Simulation summary

| Compound | Space group | System | Method | Remark | Result |
|---|---|---|---|---|---|
| otherwise clean GaSb(110) surface | - | reaction PHC(CH3)3* → PH* + H* + CH2C(CH3)2(g) (β-hydride elimination; the group's β H atom goes to a surface Sb atom that is three or more bonds from its site) at two bonded surface atoms (Ga-PHC(CH3)3 and Sb-H), A = 1.58 nm² per surface cell | r2SCAN+rVV10 | not checked against measurements | reaction energy to the separated products 3.09 eV; reaction energy to the adsorbed products, before desorption 2.76 eV; desorption energy E_des (gaseous product) 0.33 eV |
| IrO2 | P4_2/mnm, tetragonal | zirconium diffusion via vacancies, occupying the Ir lattice site, associated with a missing Ir atom | r2SCAN | this method missed its lab check; a structure wasn't relaxed in its final electronic state | extrinsic diffusion activation energy (fixed vacancy concentration) 4.73 eV |
| Al7ScN8 | Cm, monoclinic | K_Sc, atomically ordered alloy | HSE06 | the host's gap may be too narrow | (+1/+2) charge transition level above the VBM 0.74 eV; (+1/+2) charge transition level below the CBM 4.61 eV; (0/+1) charge transition level above the VBM 1.43 eV; (0/+1) charge transition level below the CBM 3.91 eV; (−1/0) charge transition level above the VBM 1.92 eV; (−1/0) charge transition level below the CBM 3.42 eV |
| subsurface interstitial O under the Si-terminated Mo3Si(110) surface | - | the most weakly bound atom of an adsorbed layer of 10.3 O atoms/nm² (7 per cell), with the others left on the surface, most stable site 2.15 to 4.3 Å deep | rev-vdW-DF2 | - | maximum displacement d_max of any host atom in response to all O in the supercell 0.43 Å; total host strain energy E_strain from all O atoms in the cell 2.33 eV |
| corundum (Al2O3) | - | (C_Al–Si_Al) defect complex, charge +1, spin 1/2, about C3 symmetry, nucleus: Al with 6 O at 1.88 to 1.96 Å, 2.76 Å from the atom with the most spin | PBEsol on HSE06 geometries | - | ²⁷Al quadrupolar coupling constant 1.60 MHz; N↑ − N↓ in the atom's Voronoi cell 0.013 electrons |
| dissociation of adsorbed (CH3)3CNH2 into adsorbed CH3C(CH2)(CH3)NH2 and H on Ru(0001) with 1.3 preadsorbed ethylbenzene molecules per nm² | - | 1.59 nm² cell, PhEt: ethylbenzene | optB88-vdW//rev-vdW-DF2 | the same calculation in rev-vdW-DF2 missed its lab check on clean surfaces' barriers; the clean surface's cell may differ in width | ETS(covered) − ETS(clean), both relative to the gas phase 0.29 eV |
| MFM capacitor at V = 0 (film: Pca21 HfO2 (001), both electrodes: TiC (111) with Ti termination) | - | 8 cation layers, rock-salt TiC strained to match the film, abrupt interfaces, single domain, polarization referenced to cubic fluorite | r2SCAN+rVV10 | not checked against measurements; the film became distorted at an interface | ratio of the out-of-plane polarization in the middle of the film to that of the bulk 93 % |
| Nb4N3 | I4/mmm | Ge on Nb's site, the lowest of the inequivalent sites, rich limits set by the pure elements or spontaneous vacancies, ignoring other compounds | RPBE on r2SCAN geometries | not checked against measurements | Ge impurity formation energy in the Nb-rich limit, referenced to bulk Ge 2.67 eV; Ge impurity formation energy in the N-rich limit, referenced to bulk Ge 1.30 eV |
| SiO2/GaN(1-100) | - | N dangling bond (backed by three Ga) (charge 0; spin moment 1 μB; 1.0 Å into the GaN from the interface; nearest its centre are N at 0.0 Å, Ga at 1.9 Å and Ga at 1.9 Å) in a stack | PBEsol on HSE06 geometries | atoms' shifts narrowly missed their lab check; one small model of the interface | defect-induced N 1s BE shift in the initial-state approximation (one atom, 3.3 Å from the defect center) -0.01 eV; defect-induced Ga 2p BE shift in the initial-state approximation (one atom, 3.4 Å from the defect center) -0.03 eV; defect-induced O 1s BE shift in the initial-state approximation (one atom, 3.5 Å from the defect center) -0.12 eV; mean defect-induced chemical shift of the gallium 2p binding energy (initial state, 2 atoms at 3.5 Å from the defect centre) 0.01 eV |
| clean Si(001)-(2×1) surface with As as the topmost atomic layer | - | reaction Ga (adatom) + As (top layer) → Ga (top layer) + As (adatom) (incorporation of an adatom), A = 2.36 nm² per surface cell | r2SCAN+rVV10 | not checked against measurements | E_inc (negative = favorable) 0.24 eV |
| decomposition C2H5* → CH3* + CH2* on MoSi2(110) (tetragonal, Mo/Si-terminated) | - | - | r2SCAN+rVV10//rev-vdW-DF2 | the same calculation in rev-vdW-DF2 missed its lab check | activation energy from the adsorbed reactant 1.55 eV |
| W on Hf's site near the interface of monoclinic HfO2(001) on amorphous SiO2 | - | depth 1.1 Å into m-HfO2 measured from interface 2, 7 O neighbours | HSE06 | one site in one model | net spin magnetic moment in charge state -1 3 μ_B; W–O bond length, the shortest bond of the W atom, in charge state -1 1.961 Å; q_IAO(W), charge state -1 1.33 e; maximum Hirshfeld spin moment on a single atom (W), charge state -1 2.30 μ_B |
| GaN | - | (In_Ga–Va_Ga) defect complex, charge -1, spin 1, about Cs symmetry, nucleus: In with 4 N at 2.04 to 2.19 Å, part of the defect, 4.57 Å from the atom with the most spin | HSE06 | - | quadrupolar coupling constant CQ of ¹¹⁵In -242 MHz; electric field gradient asymmetry parameter 0.81; N↑ − N↓ in the atom's Voronoi cell 0.001 electrons; net s-electron spin within the atom's projector augmented-wave sphere -0.001 electrons; d-orbital spin population in the atom's PAW sphere 0.002 electrons |
| Cl at the coincidence interface of Cu(111) with W(110) | - | one solute atom per 1.11 nm², matched at 10:8 surface cells, rotated by 5.3°, W strained by -0.3% and -2.3% | r2SCAN | not checked against measurements; an idealized interface, with no sites tried inside the W; the conductor would break within itself first | solute segregation energy to the free Cu fracture surface relative to a substitutional site in bulk Cu (negative if bound) -3.83 eV |
| thermal ALD of NiSi on Ni/Si-terminated NiSi(010) (axes b < a < c) from Ni(CH2CHCH2)Cp, then Si2Cl6, then H2 | - | doses: 10 Pa for 2 s then 100 Pa for 10 s then 100 Pa for 10 s, with 5 s purges | a mean-field microkinetic model on optB88-vdW//rev-vdW-DF2 (worse than guessing on published processes) | this model missed its lab check; growth from the precursor alone may be false; the precursor already loosens a ligand as it lands; the model has no sink for the precursor's carbon, so any that stays limits growth; saturation is unsure, as dense layers rebuild the surface; unlimited, CVD-like growth from an endless supply of gas, off the film's composition, with solid C favoured | net number of Ni atoms deposited per unit area per cycle at 400 °C 96 atoms/nm²; net number of Si atoms deposited per unit area per cycle at 400 °C 0.53 atoms/nm² |
| Si(001)-2×1 with adsorbed H on all spectator sites | - | band of the bend of GeH bonded to Ge and two Si (2 modes per cell) at the reacting site after the step SiH3CH3(g) → SiH2CH3* + H* (at the two atoms of one dimer (bare Ge and bare Ge)), in-plane cell area of 2.4 nm² | PBEsol | not checked against measurements; the product may have lower forms | IR intensity per cell with the field normal to the surface 0.4 km/mol |
| α-cristobalite SiO2(101) with a single-silanol density of 4.9 nm⁻² | - | reaction O-InMe2* + MeOH → O-InMe(OMe)* + CH4 (co-reactant's ligand exchange; following O-H* + InMe3 → O-InMe2* + CH4; the grafted In is bonded to one O and one OH of the surface), in-plane supercell area of 1.63 nm² | r2SCAN+rVV10 | - | TS bond length of the new In-O bond 2.29 Å; TS bond length of the new H-O bond 1.63 Å; TS bond length of the new H-C bond 1.34 Å; transition-state O-H bond length, shorter of the two bonds broken 1.00 Å; transition-state O-H bond length, longer of the two bonds broken 1.32 Å; TS bond length of the scissile In-C bond 2.36 Å |
| C | Fd-3m | As on C's site next to N on C's site, charge +1, spin 1/2, about Cs symmetry, nucleus: N with 2 C at 1.44 Å and 1 As at 1.71 Å, part of the defect, 2.05 Å from the atom with the most spin | r2SCAN on HSE06 geometries | - | CQ(¹⁴N) -5.08 MHz; N↑ − N↓ in the atom's Voronoi cell 0.160 electrons |
| hexagonal La2O3 | P-3m1, trigonal | (Al_La–Al_La) defect complex, charge +1, spin 1/2, about C1 symmetry, nucleus: O with 5 La at 2.74 to 2.81 Å and 6 O at 2.96 to 3.14 Å, with the most spin | HSE06 | - | principal component of A(¹⁷O) with the smallest absolute value 86.4 MHz; intermediate-magnitude principal value of the ¹⁷O hyperfine tensor 87.0 MHz; oxygen-17 hyperfine interaction tensor eigenvalue farthest from zero -293 MHz; core-polarization contribution to the ¹⁷O isotropic hyperfine coupling constant 109 MHz |
| amorphous indium-gallium oxide (2:1 In:Ga) | - | O atom (neighbours Ga at 1.84 Å (which has 4 O), In at 2.18 Å (6 O), In at 2.20 Å (5 O); 2.19 Å from the defect) at an O vacancy (charge +2; the missing O was bonded to 2 In and 1 Ga; nearest metals In at 2.0 Å, In at 2.1 Å, Ga at 2.4 Å, In at 2.9 Å and Ga at 3.4 Å) | r2SCAN | not checked against measurements; a learned potential made the glass; includes a lasting rearrangement of the glass; without the cell's charged background, about 0.2 eV higher per unit of positive charge; with the core hole its sign may differ | initial-state O 1s core-level shift (CLS) from the mean O binding energy in the defect-free film 0.27 eV; initial-state O 1s core-level shift (CLS) from the same atom's binding energy in the pristine structure 0.39 eV |
| CCCHC(C)O* → CCCHCC* + O*, Al/Cu-terminated θ-CuAl2(101) | - | - | harmonic transition-state theory on optB88-vdW//rev-vdW-DF2 | the same calculation in rev-vdW-DF2 missed its lab check on barriers; the surface itself rearranges; a much lower path may exist | log10(k1/s⁻¹), forward step, T = 200 °C 0.0; log10(k1/s⁻¹), forward step, T = 300 °C 2.3; log10(k1/s⁻¹), forward step, T = 400 °C 3.9; 300 °C reverse rate constant per site at unit coverages, log10(k/s⁻¹) -5.9 |
| ferroelectric TaLiO3 | - | Ag_Ta | HSE06 | a further charge may be stable; the carriers may be the host's own; a charge may not be stable | highest stable charge state 4 e |
| TiN | Fm-3m | Ga on N's site | RPBE on r2SCAN geometries | not checked against measurements | E_sol(Ga) vs. bulk Ga and N2 6.66 eV |
| unsupported (101) nanosheet comprising 6 cationic layers of t-ZrO2 (P42/nmc) | - | 2 Sm on Zr sites and 1 O vacancy per 45 Å² cell, dopants in the innermost layers, clean surfaces, indices of the 3.6 × 3.6 × 5.2 Å bulk cell | r2SCAN+rVV10 | not checked against measurements; the doped film is only metastable | ⟨ECoN⟩ of Sm 7.75; average length of the bonds formed by samarium 2.373 Å; mean Bader charge qB of samarium 2.16 e; minimum Sm–Sm separation 3.64 Å; shortest Sm–V_O distance 4.04 Å; mean per-bond change in bond vector at large distances from the dopants 0.15 Å |
| Ni3Si | Pm-3m, cubic | migration of the silver interstitial | optB86b-vdW on r2SCAN geometries | not checked against measurements | 3D migration barrier 1.57 eV; transition-state solution energy of Ag, highest saddle, vs. elemental bulk Ag 6.26 eV |
| bare m-ZrO2(-111) surface | - | surface O atom (bonded to H and 2 Zr; 0.1 Å above the adsorbate-free surface's top heavy atom) beside reacted CF3COOH (split into C2F3O2 (on Zr) and H (on O)), 0.75 nm⁻² coverage | r2SCAN on r2SCAN+rVV10 geometries | other products may be lower | ground-state Bader charge of O -1.30 e; final-state Bader charge of O, including the core-hole charge -0.80 e |
| CH3CH(CH3)OH* → CH3CH(CH3)O* + H* on Rh(111) already carrying 3.0 × 10¹⁴ PF3/cm² | - | in-plane cell area 1.01 nm² | harmonic transition-state theory on RPBE//rev-vdW-DF2 | any barrier to entering the layer is left out; may be too fast, as any rise to the separated fragments isn't counted | log10(sr) at 300 °C, with sr the reactive sticking coefficient without blocking by the layer -12.5 |
| Mg at the Σ3 (111)[1-10] symmetric tilt grain boundary (coherent twin) in fcc Ir | - | substituting for Ir, 3.12 solute atoms per nm² | PBEsol + Landauer transport | the same calculation in r2SCAN missed its lab check on pure metals' clean boundaries; may not be converged | change in specific resistance relative to the clean grain boundary 0.283 fΩ m²; specific resistance (resistance × area) 0.380 fΩ m²; 1 − T̄ (T̄ = mean electron transmission probability) 42.1 %; Landauer conductance per unit area 1.108 ×10¹⁵ S/m² |
| SiMe3(NMe2) adsorbed on AlN(0001), with three F for every four top Al atoms | - | molecular adsorption, coverage 1.00 nm⁻² | r2SCAN+rVV10 | the slab has an unscreened polarization field; a bond of the surface opens | net QTAIM charge of the adsorbate 0.10 e; ΔE_vac on adsorption -0.41 eV |
| clean Cu(111) | - | Ta atom (in Cl4Ta; bonded to 4 Cl, and to 4 Cu of the surface) of the adsorbed product of the step TaCl5 → TaCl4* + Cl*, 1.14 nm⁻² coverage | PBEsol ΔSCF on r2SCAN+rVV10 geometries | its lab check passed, but had no case like this; its calibration, in a metal, may not carry over; the product may have lower forms; less sure for a transition metal in a compound | Ta 4f7/2 BE (vs. EF, one-point calibration to experiment) 24.12 eV |
| Bi at the Mo(110)/TiN(111) coincidence interface with N-terminated TiN | - | 0.98 nm² of interface per solute atom, surface cell ratio 14:13, relative rotation 0.8°, residual TiN strain 0.2% / -2.7% | RPBE | not checked against measurements; an idealized interface, with no sites tried inside the TiN | ΔE_seg for the most stable segregation site, bulk Mo substitutional reference (negative = attractive) -0.60 eV |
| reaction SiI* + H* → HI* + Si* on Si-terminated NiSi2(111) precovered with 15.6 Si per nm² | - | in-plane cell area 1.15 nm² | RPBE//rev-vdW-DF2 | the surface itself rearranges; no saddle, and the path may rise further | E_max(proposed path) − ΣE(separately adsorbed reactants) 1.56 eV |